DFT results

formula  space group  theory  mean Mg Bader volume [Å³]  mean In Bader volume [Å³]  mean Sn Bader volume [Å³]
Mg2In2Sn3  Cmmm  r²SCAN  8.7  32.7  30.9